Calculations on a nearest-neighbor v_{Zn}–Ag_{Zn} pair in ZnO (zinc(II) oxide) (charge 0, spin 1/2, about Cs symmetry, nucleus: Zn with 4 O at 1.96 to 1.98 Å, 4.39 Å from the atom with the most spin, mean of 2 alike) with DFT-HSE06 (remark: the sign means little, as η is near 1) yield a ⁶⁷Zn quadrupolar coupling constant C_Q of -2.36 MHz and a η_EFG of 0.90.